According to r²SCAN+rVV10, RuO4 adsorbed on α-cristobalite SiO2(101) with 4.9 OCH3 per nm² (1.63 nm² cell) has a change in the cell's dipole moment on adsorption (positive if its positive end points outward) of -0.23 e Å, a zero-point correction to the adsorption energy of 0.02 eV and a harmonic entropy of adsorption (250 °C, 1 bar) of -142 J/(mol K).